Re (P63/mmc), C migration by the interstitial mechanism, in the fastest direction, within the (001) plane, under 1 bar each of CH4 and H2, as if the solution stayed dilute and no compound formed
functional: PBEsol + harmonic transition-state theory on rescaled r²SCAN geometries and vibrations
remark: the same calculation in r2SCAN missed its lab check on diffusivities; beyond the dilute limit, so only a formal value
log10 of the permeability in atoms/(m s) (800 °C): 10.9

MoSi₂ (moly disilicide) (I4/mmm), migration of the phosphorus interstitial, phosphorus substitutes for and ejects a lattice silicon atom during migration, along [001], where diffusion is fastest, exposed to P2 gas at 1 bar, hypothetical dilute solid solution with no compound formed
functional: r²SCAN + harmonic transition-state theory
remark: not checked against measurements
log10 of the permeability in atoms/(m s) (100 °C): -63.7
log10 of the permeability in atoms/(m s) (400 °C): -27.2
log10 of the permeability in atoms/(m s) (800 °C): -10.1